Computed values

Q: What does PBE0-D3(BJ)//ωB97X-D3(BJ) give for the gas-phase dissociative electron attachment e⁻ + GeF2I2 → GeFI2⁻ + F (remark: not checked against measurements)?
A: The thermodynamic threshold (T = 0 K) is 1.07 eV.